First-principles data

Formula & Space group & System & Functional & Remark & Result \\
\hline
near-interface O vacancy at SiO2 on fully relaxed Si0.25Ge0.75(001) & - & 5.4 Å into the amorphous SiO2 from interface 1, total charge 0, reaction: Si-Si + H2 → Si-H + H-Si & RPBE & one path at one site in one model; may include a change elsewhere in the stack; not checked against measurements & forward barrier 2.11 eV; reverse barrier 2.99 eV; reaction energy (final less initial state) -0.88 eV \\
polar orthorhombic (Pca21) ZrO2 with Ce on 12.5% of the cation sites & - & (001) film at 0% biaxial strain, one quasi-random Zr28Ce4O64 cell, lowest unconstrained path found for polarization reversal in 32 formula units & DFT (LDA) & not checked against measurements & switching barrier 15.6 meV per formula unit \\
Re & P63/mmc & Sn diffusion by exchange with a vacancy, on the Re sublattice, in a pair with one Re vacancy & DFT (r2SCAN) & this method missed its lab check on differences between solutes & activation energy of diffusion with equilibrium vacancies 4.73 eV; activation energy of diffusion at a fixed vacancy concentration 1.48 eV \\
bare Ir(111) & - & band of the bend of CH bonded to two C and Ir (mixed with the C-C stretch of CH bonded to two C and Ir; bend of CH bonded to two C and Ru; the 3rd highest in wavenumber of 5 such; 2 modes per cell) at the reacting site after the step RuCp2 → Ru(C5H5)* + C5H5*, 1.0 nm² cell & r²SCAN+rVV10 & not checked against measurements; the product may have lower forms & infrared intensity (per cell, field normal to the surface) 0.2 km/mol \\
surface-hydroxylated α-Al2O3(0001) with bridge-bonded OH at an areal density of 15.3 nm⁻² & - & loss peak (mostly the O-H stretch of weakly hydrogen-bonded OH bonded to two Al) in the infrared difference spectrum (after less before, reacting groups only, field normal to the surface, 20 cm-1 line width) of the step O-SiMe3* + AlMe3 → O-AlMe2* + SiMe4 (earlier: SiMe3(NMe2) binds at O-H and loses NMe2 as HNMe2), simulation cell of 1.4 nm² & r²SCAN+rVV10 & such values missed their lab check in r2SCAN+rVV10; the product may have lower forms & harmonic wavenumber 3889 cm-1 \\
macedonite (PbTiO3) & - & Li_Ti & DFT (r2SCAN) & this charge state isn't settled & Bader charge of the Li atom (defect charge -3) 0.90 e \\
(001) surface of monoclinic WO3, bare at first, then loaded with 2.8 HF per nm² & - & cell area 1.08 nm² & r²SCAN+rVV10 & - & highest occupied level of the slab's upper half (relative to vacuum) -8.43 eV; lowest unoccupied level of the slab's upper half (relative to vacuum) -6.32 eV \\
Ti5Si3 & P63/mcm & Mn5Si3-type structure, in tension along [2-1-10], other stresses relaxed & DFT (r2SCAN) & run without spin, though a magnetic state lies lower at the highest stress & stiffness of the softest long-wavelength acoustic wave (at 17.5% tensile strain) 42.7 GPa \\
clean Cu(100) & - & ordered monolayer of the carboxylic acid C8H8O2 (R-COOH → RCOO* + ½ H2, R = benzyl) & rev-vdW-DF2 & this kind of calculation missed its lab check & packing density with the lowest energy per molecule (out of 3.94, 4.51 and 5.26) 3.94 molecules/nm² \\
gaseous RhCp(vtms) & - & name: (cyclopentadienyl)(vinyltrimethylsilane)rhodium & r²SCAN-D4//ωB97X-D3(BJ) & not checked against measurements & vertical ionization energy 6.42 eV; adiabatic ionization energy 6.22 eV; adiabatic electron affinity (the anion is rearranged) 1.03 eV; anion vertical detachment energy (the anion is rearranged) 1.72 eV \\
amorphous In2O3 & - & In atom (bonded to 5 O; 3.30 Å from the defect) at interstitial H (charge -1; as H on metal; nearest metals In at 1.9 Å, In at 2.0 Å, In at 2.8 Å, In at 3.0 Å and In at 3.3 Å) & HSE06 on r²SCAN geometries & such values missed their lab check, which had only other elements; a learned potential made the glass; usually not the lowest form at this charge & quadrupole coupling C_Q of ¹¹⁵In 214 MHz \\
C substitution for Si at the Si-terminated NiSi2(111) ∥ N-terminated TiN(111) CSL interface & - & substituting on the most compressed Si site, one solute atom per 0.88 nm², matched at 7:12 surface cells, rotated by 10.9°, TiN strained by -2.8% and -2.8% & DFT (r2SCAN) & not checked against measurements; an idealized interface, with no sites tried inside the TiN & segregation energy from its most stable form, off the lattice sites beside an empty Si site, in bulk NiSi2 (negative if bound) -0.80 eV \\